Simulation summary

TiGeAs2O in P2_1, No. 4; DFT (PBE); mean distance from Ge to its nearest neighbour: 1.891 Å; mean distance from Ti to its nearest neighbour: 1.760 Å
Si2Ge in Pm, No. 6; DFT (PBEsol); mean distance from Ge to its nearest neighbour: 2.367 Å
SnGe4Si4C3 in Cm, No. 8; DFT (PBE); mean distance from Ge to its nearest neighbour: 2.116 Å; mean distance from Sn to its nearest neighbour: 2.192 Å